Calculated properties

When HfTi2C2 in P3m1 (at 5 GPa) is calculated with LAK, the density of states N(E) averaged over approximately E_F ± 0.2 eV is 0.336 states/eV per atom.
We ran PET-OMat-S (machine-learned potential) on FeB-type TiSi in Pnma and found that its mean atomic volume is 14.9 Å³ per atom.
When tetragonal ZrMoN2 in P4/mmm is calculated with LDA+SOC, the density of states N(E) averaged over approximately E_F ± 0.2 eV is 0.636 states/eV per atom.
We ran DFT (LDA) on rhombohedral BiVCl6 in R-3 (-1% axial strain in the [0001] direction) and found that its mean atomic volume is 22.0 Å³ per atom.
When rhombohedral CaMgPH in R-3m is calculated with TPSS, the mean atomic volume is 18.6 Å³ per atom.
We ran SCAN+rVV10 on tetragonal CePtPO in P4/nmm (pressurized to 8 GPa) and found that its mean atomic volume is 14.8 Å³ per atom.
We ran DFT (PBEsol) on rhombohedral CsErTe2 in R-3m and found that its magnetic moment per atom is 0.70 Bohr magnetons per atom.
When tetragonal Mg4CeNdSi4 in I4/mmm is calculated with HISS, the magnetic moment per atom is 0.46 Bohr magnetons per atom.
When tetragonal MgGeP2 in I-42d is calculated with hybrid DFT (HSE06), the calculated energy band gap is 2.12 eV. In experiments on MgGeP2 (sphalerite, F-43m), the band gap is 2.0 eV.
We ran DFT (r2SCAN) on FrRbK2Cl4 in P2/m (on the lattice of CsRbK2Cl4) and found that its median energy of optical transitions is 11.13 eV.
We ran DFT (PBEsol) on Cu2FeAlO4 in P-3m1 and found that its magnetic moment per atom is 0.12 Bohr magnetons per atom.
When cubic PuSn3 in Pm-3m is calculated with PBEsol+SOC (remark: not the ground state), the calculated energy band gap is 0.00 eV.
When rhombohedral KLiHgAs in R3m is calculated with DFT (r2SCAN), the enthalpy of formation is -0.40 eV/atom.
When hexagonal Ru2Te in P63/mmc is calculated with SevenNet-l3i5 (machine-learned potential), the bulk modulus is 152 GPa.
When tetragonal Mn4Co3Ni in I4/mmm is calculated with MACE-MPA-0 (machine-learned potential), the mean atomic volume is 12.1 Å³ per atom.
We ran DFT (PBEsol) on cubic ordered Mg0.25Hg0.75Te in P-43m and found that its cell parameter a is 6.492 Å, its crystal density is 6.896 g/cm^3 and its mean NN distance is 2.801 Å.
When rhombohedral TiW2Mo4Al in R-3m (R-3m-type order, 50% pairs of dissimilar atoms) is calculated with DFT (PBEsol), the mean atomic volume is 15.3 Å³ per atom.
We ran PET-OMat-S (machine-learned potential) on La2CoSiGe in Cm (-2.4% uniaxial strain along [100], other dimensions held) and found that its strain-induced change in total energy is 4.892 meV per atom and its longitudinal stress in uniaxial tension (+) or compression (−) is -2.914 GPa.
When monoclinic Al2W2O7 in C2/m (constrained to the Al2Hf2O7 lattice) is calculated with DFT (r2SCAN), the mean NN distance is 1.800 Å.
We ran DFT (r2SCAN) on cubic Sc2RuIr in Fm-3m and found that its elastic stiffness coefficient c44 is 69.95 GPa, its Poisson's ratio (Hill) is 0.296, its v_L (polycrystal) is 5.299 km s⁻¹, its transverse acoustic velocity v_T in polycrystalline form is 2.852 km s⁻¹ and its Debye temperature derived from elastic moduli is 373.3 K.
When triclinic Pb4H6Cl10Si4 in P-1 (pressurized to 3 GPa) is calculated with PET-MAD-S 1.6+D3(BJ) (machine-learned potential), the mean atomic volume is 20.5 Å³ per atom.
When tetragonal Ti3Ru2Ir in I4/mmm (I4/mmm-type order, 67% pairs of dissimilar atoms) is calculated with PET-MAD-S 1.6 (machine-learned potential), the mean atomic volume is 14.7 Å³ per atom.
We ran DFT (r2SCAN) on rhombohedral Ti8SiC3 in R-3m (+2.4% biaxial strain parallel to (10-10)) and found that its density of states N(E) averaged over approximately E_F ± 0.4 eV is 0.678 states/eV per atom, its strain-induced change in total energy is 10.28 meV per atom and its mean biaxial stress (tension positive) is 4.594 GPa.
We ran PET-OMat-S (machine-learned potential) on tetragonal Ni4BGe in P4/mmm and found that its mean atomic volume is 11.5 Å³ per atom.
We ran DFT (PBEsol) on tetragonal TiNi6Sb in P4/mmm and found that its enthalpy of formation is -0.35 eV/atom.
When tetragonal RuIn3 in P42/mnm (+3% biaxial strain parallel to (110), zero out-of-plane strain) is calculated with DFT (PBEsol) (remark: doubtful: two programs disagree under PBEsol), the strain-induced change in total energy is 24.86 meV per atom.
We ran SevenNet-l3i5 (machine-learned potential) on HfRu3C in Pm-3m (-0.8% biaxial strain in the (110) plane) and found that its strain-induced change in total energy is 1.757 meV per atom and its mean biaxial stress (tension positive) is -2.588 GPa.
We ran SevenNet-0 (machine-learned potential) on antifluorite Mg2Ge (+2% axial strain in the [001] direction) and found that its mean atomic volume is 22.2 Å³ per atom.
We ran r2SCAN+D3(BJ) on monoclinic VPtSe3Te in Cm (+1% biaxial strain parallel to (100)) and found that its d_max from Te to its first coordination shell is 2.779 Å and its strain perpendicular to the (100) plane is -1.486 %.
When Cd7S2SeTe4 in R3m is calculated with DFT (r2SCAN), the crystal density is 6.794 g/cm^3, the mean NN distance is 2.898 Å, the cell parameter a is 4.133 Å and the unit cell dimension c is 71.41 Å.
We ran GW (G₀W₀@r2SCAN) on InAlO3 in R3c and found that its calculated smallest direct gap is 4.529 eV.
When beta-Li3PO4 in Pmn21 (-2% uniaxial strain along [100]) is calculated with DFT (LDA), the strain-induced change in total energy is 1.236 meV per atom and the longitudinal stress in uniaxial tension (+) or compression (−) is -2.189 GPa.